{"formula": "ZrSnS4", "sg": "P2/m", "case": "at 0.5 GPa", "xc": "DFT (LDA)", "theoretical bandgap energy [eV]": 0.00}
{"formula": "hexagonal V7Os6C8", "sg": "P6/m", "xc": "DFT-PBE", "V/N [Å^3/atom]": 10.3}
{"formula": "orthorhombic ZnSiN2", "sg": "Pna21", "case": "+0.8% biaxial strain in the (010) plane", "xc": "DFT-PBEsol", "V/N [Å^3/atom]": 10.4}
{"formula": "monoclinic HfZrTi2O8", "sg": "Pm", "xc": "MACE-MPA-0+D3(BJ) (machine-learned potential)", "formation energy per atom [eV/atom]": -3.40}
{"formula": "orthorhombic KLaHf2O6", "sg": "Amm2", "xc": "DFT-PBE", "remark": "doubtful", "conduction-band effective mass [m_0]": 0.78}
{"formula": "monoclinic TaVO4", "sg": "P2_1/c", "xc": "DFT-PBEsol", "density [g/cm³]": 7.511, "mean NN distance [Å]": 1.982, "unit-cell edge length a [Å]": 5.541, "b lattice parameter [Å]": 4.703, "lattice parameter c [Å]": 5.557, "β (conventional cell) [°]": 115.4}
{"formula": "trigonal PbGe7", "sg": "P3m1", "xc": "GFN1-xTB (tight binding)", "elastic stiffness c44 [GPa]": 21.45}
{"formula": "trigonal HfSi3C4", "sg": "P3m1", "xc": "PBE0@PBE", "theoretical bandgap energy [eV]": 2.25}
{"formula": "ScAlN2", "sg": "Fd-3m", "xc": "DFT-PBEsol", "formation energy per atom [eV/atom]": -1.66}
{"formula": "orthorhombic Cu2FeGeS4", "sg": "Fmm2", "case": "+1.5% shear strain between [010] and [001]", "xc": "DFT-PBE", "magnetic moment per atom [μB per atom]": 0.00}
{"formula": "orthorhombic Fe2PtPdNi4", "sg": "Pmmm", "xc": "DFT-PBEsol", "mean density of states in a window of roughly ±0.2 eV centred on E_F [states/eV per atom]": 0.816, "DOS spin polarization near E_F [%]": -61.74, "highest spin magnetic moment among all atomic sites [Bohr magnetons]": 2.980}
{"formula": "ordered Hf0.5Zr0.5Se2", "case": "nanosheet, -2.4% uniaxial strain in its plane, at right angles to a shortest lattice vector", "xc": "DFT-PBE", "electron affinity χ [eV]": 5.11}
{"formula": "layered perovskite LiLaNb2O7", "sg": "I-4m2", "xc": "DFT-r2SCAN", "formation energy per atom [eV/atom]": -3.13}
{"formula": "NaLaHf2O6", "sg": "P4/mmm", "xc": "optB88-vdW", "remark": "doubtful", "directionally averaged hole effective mass (harmonic mean) [m_0]": 1.633}
{"formula": "tetragonal Ruddlesden-Popper Sr3Hf2O7", "sg": "I4/mmm", "xc": "CHGNet 0.3.0 (machine-learned potential)", "V/N [Å^3/atom]": 15.0}
{"formula": "cubic CuCo2O4", "sg": "Fd-3m", "xc": "DFT-PBEsol", "magnetic moment per atom [μB per atom]": 0.14}